Simulation summary

[r²SCAN+SOC] Hf3TiC2N2 in C2/m, neutral N interstitial, 48-atom cell: density of states within about 0.4 eV of the Fermi level = 0.275 states/eV per atom
[SevenNet-0 (machine-learned potential)] KSrNb2O6F in Immm, orthorhombic, neutral Nb-site vacancy, relative to the pure elements, supercell of 44 atoms: defect formation energy = 11.94 eV
[PET-OMat-S (machine-learned potential)] ZrCo4P2 in P42/mnm, tetragonal: elastic constant C44 = 118.4 GPa, Poisson's ratio (Hill average) = 0.285, longitudinal speed of sound in a polycrystal = 6.759 km/s, transverse speed of sound in a polycrystal = 3.706 km/s, elastic Debye temperature = 537.5 K
[SevenNet-l3i5 (machine-learned potential)] Cd2HgSSe2 in Cmc21, orthorhombic, (010)-oriented surface, 11.0 Å thick film: surface energy = 0.21 J/m²
[DFT (r2SCAN)] CaIr2RhAl4 in R-3m, rhombohedral: density of states within about 0.2 eV of the Fermi level = 0.170 states/eV per atom
[DFT (PBEsol)] MnIr2Ni6 in P-1, triclinic, (001)-oriented surface, 21.6 Å thick film (remark: not the ground state): surface energy = 2.77 J/m²
[SOGGA] YCoGe2 in Cmcm, (001) surface, 8.2 Å film: calculated band gap = 0.00 eV
[DFT (r2SCAN)] BaScAuSe3 in P21/m, (010) surface, 10.2 Å film: surface energy = 0.48 J/m²
[DFT (PBEsol)] Al2SiO5 in Pnnm, Ge substituting for Si, 1 in 4: substitution energy = 3.55 eV
[HSE06+D3(BJ)] Zr2TiSe6 in P-3m1, trigonal, neutral interstitial H, 36 atoms per supercell: calculated gap between filled and empty levels = 0.000 eV
[DFT (PBEsol)] Al4TiGeO10 in Amm2, orthorhombic, Si dopant on an Al site (site 2 of 2), dopant: Si, 25% (remark: doubtful): net spin moment of the cell = 0.144 μB, largest spin moment on one atom = 0.149 μB
[hybrid DFT (HSE06)] Gd2BiO2 in I4/mmm, (100) surface, 3.9 Å film: calculated band gap = 0.00 eV
[hybrid DFT (HSE06)] CaRh2GaSi in I4mm, tetragonal, Al dopant on a Ga site, 1 out of 5: density of states within about 0.4 eV of the Fermi level = 0.315 states/eV per atom
[hybrid DFT (HSE06)] GaAlAsSb in Cm, monoclinic, Mg dopant on a Ga site (site 1 of 3), 1 out of 9: calculated gap between filled and empty levels = 0.000 eV
[DFT (PBEsol)] CsCl-type cobalt monosilicide, Cu dopant on a Co site, 1 out of 16: density of states within about 0.4 eV of the Fermi level = 0.681 states/eV per atom, spin polarisation near the Fermi level = -25.61 %, net spin moment of the cell = 5.765 μB, largest spin moment on one atom = 0.561 μB
[r²SCAN+SOC] Cu2GeTe3 in Cm, Pb substituting for Ge, 1 in 5 (remark: doubtful: it includes the strain energy of another functional's geometry): substitution energy = 0.00 eV
[DFT (r2SCAN)] Mo5Ag2 in I4/mmm, tetragonal, Cu dopant on an Ag site, 1 out of 10: lattice constant a = 3.157 Å, lattice constant c = 22.56 Å, mean distance from the doped site to its 14 nearest neighbours = 2.936 Å, change in volume per atom = -1.026 %
[MS-PBEl] Ti3AlC in Cmcm, orthorhombic, neutral Al-site vacancy, relative to the pure elements, supercell of 30 atoms (remark: doubtful: it includes the strain energy of another functional's geometry): defect formation energy = 2.94 eV
[r²SCAN+SOC] Hf3PTe3 in P21/m: density of states within about 0.4 eV of the Fermi level = 0.355 states/eV per atom
[HSE06+D3] diindium pentatelluride in C2/m, monoclinic, 2D form, thickness 1 layer: mean distance to the nearest neighbour = 2.802 Å, height between the outermost atoms = 4.051 Å, lattice constant a = 4.309 Å, lattice constant b = 16.78 Å
[optPBE-vdW] Pd8Al, (001) film, about 8 Å thick: density of states within about 0.2 eV of the Fermi level = 1.159 states/eV per atom
[hybrid DFT (HSE06)] Pb6SnS7 in R-3, rhombohedral, Se dopant on a S site (next to 5 Pb and 1 Sn), dopant: Se, 7.14%: mean distance from the doped site to its 6 nearest neighbours = 3.040 Å
[BEEF-vdW] Y3Ni8Ag in R3m, rhombohedral, Sr dopant on an Y site (next to 12 Ni and 4 Y), 1 out of 9 (remark: doubtful: it includes the strain energy of another functional's geometry): substitution energy = 1.53 eV
[hybrid DFT (HSE06)] Mg4SiGeSe8 in F-43m, cubic: calculated band gap = 0.43 eV